DFT results

Compound	System	Functional	Result
pre-reaction complex of the gas-phase oxidative addition Ru(CH2CHCH2)2 + SiH2Cl2 → Ru(CH2CHCH2)2(SiH2Cl)Cl	multiplicity = 1	ωB97X-D3(BJ)	entropy at 298 K and 1 bar relative to the separated reactants -184.4 J/(mol K); Ru-H distance (additional bond between the two reactants) 1.64 Å; Ru-H Mayer bond order (additional bond between the two reactants) 0.61; total Hirshfeld charge on the first reactant's atoms 0.26 e
entrance-channel complex of the gas-phase Ta(CH3)3Cl2 + HBr → Ta(CH3)2BrCl2 + CH4 protolysis	multiplicity = 1	ωB97X-D3(BJ)	entropy at 298 K and 1 bar relative to the separated reactants -111.0 J/(mol K); total Hirshfeld charge on the first reactant's atoms -0.02 e